phonons at Γ and the response to a field (r2SCAN) predicts that Li3Zr4Ni4In3Pb [R3m] (temperature: 300, bands: hse06, carriers: electrons, doping: 19) has an AMSET input static dielectric constant ε0 of 31.6 and an effective polar-mode energy Epo of 28 meV.